HI adsorbed on a (111) rhodium surface already carrying 1.9 ethylcyclopentadienyl ligands per square nanometer (surface cell area 1.57 nm²) was studied in rev-vdW-DF2 (remark: this method missed its lab check on clean surfaces), where its adsorption energy ΔE<sub>ads</sub> (exothermic negative) equals -0.55 eV.
RuCl2(CO)3 on Si-precovered Ru(0001) (12.6 Si/nm²) (slab cell with a surface area of 1.59 nm²) was studied in RPBE//rev-vdW-DF2 (remark: the same calculation in rev-vdW-DF2 missed its lab check on clean surfaces; the surface itself rearranges; an adsorbed state may be short-lived; it may split as it lands; the layer has a lower arrangement that the search missed; the search may have missed a lower arrangement of the layer), where its adsorption energy ΔE<sub>ads</sub> (exothermic negative) equals -1.55 eV.
HCHO adsorbed on PF<sub>3</sub>-precovered Mo(110) with 3.6 PF<sub>3</sub> per nm² (surface cell area 1.12 nm²) was studied in optB88-vdW//rev-vdW-DF2 (remark: the same calculation in rev-vdW-DF2 missed its lab check on clean surfaces), where its adsorption energy ΔE<sub>ads</sub> (exothermic negative) equals -2.41 eV and its change in adsorbate binding energy from the clean surface (positive = weakened, negative = strengthened) equals -0.08 eV.
adsorption structure of Br<sub>2</sub> on bare, non-hydroxylated m-HfO<sub>2</sub>(-111) (molecular adsorption, coverage 0.76 nm⁻²) was studied in HSE06-D3//r2SCAN+rVV10 (remark: not checked against measurements; at best metastable, as a reacted form is lower in r2SCAN+rVV10), where its adsorbate binding energy E<sub>b</sub> (more negative = stronger binding) equals -0.87 eV.
AlH2(Me-amd) adsorbed on Al/Cu-terminated η2-CuAl(001) (axes b < c < a) (Me-amd: N,N'-dimethylacetamidinate) was studied in rev-vdW-DF2 (remark: this method missed its lab check), where its adsorption energy ΔE<sub>ads</sub> (exothermic negative) equals -2.37 eV and its formation energy ΔE<sub>f</sub> with respect to solid aluminum and gaseous CH<sub>4</sub>, NH<sub>3</sub> and H<sub>2</sub> equals 1.74 eV.
Within HSE06-D3//r2SCAN+rVV10, OH adsorbed on GaN(0001), with H on three in four of the top Ga atoms (coverage 0.95 per nm², intact) (remark: not checked against measurements; the program warned about an electronic state; a self-trapped state could be lower; the gap nearly closes, so it's sensitive to the cell and method; the slab has an unscreened polarization field; at best metastable, as a reacted form is lower in r2SCAN+rVV10; a bond of the surface opens) is found to have an adsorbate binding energy E<sub>b</sub> (more negative = stronger binding) of -1.24 eV.